compound; space group; system; theory; remark; result; experiment
hexagonal Mn2BiAs(11-20); P-6m2; 5.7 Å film; MACE-MPA-0 (machine-learned potential); -; surface energy 0.84 J/m2; -
rhombohedral Bi2AlRuO6; R-3; -; DFT (PBEsol); -; formation energy -1.59 eV/atom; -
trigonal In3AlGa2P6; P31m; mercury dopant on an indium site (HgIn), 1 in 9; SCAN; -; "calculated widest gap near the Fermi level 1.213 eV; calculated gap between filled and empty levels 0.000 eV"; -
SiGeO4; P63mc; -; PBEsol0; -; calculated band gap 6.97 eV; -
hexagonal vanadium monoselenide (VSe); P6_3/mmc; -; DFT (PBE); -; "density of states within about 0.2 eV of the Fermi level 0.843 states/eV per atom; mean Fermi velocity 2.358 10⁵ m/s; spin polarisation near the Fermi level 46.56 %; largest spin moment on one atom 1.788 μB"; -
tetragonal Hf2ZrTiO8; I-42m; neutral vacancy on the oxygen sublattice (VO) (4-fold site), 24-atom cell; DFT (PBE); -; "calculated widest gap near the Fermi level 2.450 eV; calculated gap between filled and empty levels 0.487 eV"; -
TaMoN2; P-3m1; -; SevenNet-l3i5 (machine-learned potential); -; volume 10.9 Å³/atom; -
rock-salt CaSe; Fm-3m; (110) surface, 6.2 Å film; PBE0@PBE; -; calculated band gap 2.89 eV; bulk CaSe (NaCl type, Fm-3m): band gap = 3.85 eV (single crystal, 2 K, indirect, X conduction band to Gamma valence band)
rhombohedral LiAgH3(11-20); R3c; 7.5 Å film; DFT (PBE); -; work function 4.38 eV; -
monoclinic ZrWO4; Pc; -; r2SCAN meta-GGA; -; volume 11.1 Å³/atom; -
InGaS3; R3c; (11-20) surface, 12.9 Å film; DFT (PBE); -; "mean distance to the nearest neighbour 2.328 Å; distance between the film's outermost nuclei 13.15 Å; shortest distance between two atoms 2.225 Å"; -
PbSnSTe; R3m; -; DFT (PBE); -; "shear modulus (Hill average) 9.04 GPa; Young's modulus (Hill average) 24.90 GPa; elastic constant C11 66.39 GPa; elastic constant C12 27.48 GPa; elastic constant C13 22.26 GPa"; -
GeAsSe; -; neutral vacancy on the germanium sublattice (VGe) (site 2 of 2) in a sheet, 24-atom cell; rSCAN; -; electron affinity 4.50 eV; -
rhombohedral CaPbS2(11-20); R-3m; 8.1 Å film; rSCAN; doubtful: it includes the strain energy of another functional's geometry; surface energy 0.64 J/m2; -
tungsten (W); -; substitutional iron dopant (FeW), 1 in 32; DFT (PBEsol); -; "lattice constant a 3.148 Å; mean distance from the doped site to its 8 nearest neighbours 2.709 Å; change in volume per atom -0.722 %"; -
tetragonal LaBC; I4mm; lutetium dopant on a lanthanum site (LuLa), 1 in 8; DFT (PBEsol); -; substitution energy -0.27 eV; -